Computed values

TaBa3N3Cl2 [No. 185] by DFT (r2SCAN) → compression modulus 58 GPa